Q: What does HSE06 give for PbAg2SnS4 (I222) (on the lattice of CaAg2SnS4)?
A: The calculated smallest direct gap is 1.953 eV.